1. isolated HfO2(100) slab of 5 cation layers cleaved from the bulk polar orthorhombic Pmn21 phase, clean slab, indexed to a 3.4 × 5.1 × 3.8 Å bulk cell: HSE06 on r2SCAN+rVV10 geometries (remark: not checked against measurements; the k-mesh can miss a band edge) depth of the bulk conduction band minimum below the mean vacuum level of the two faces 0.86 eV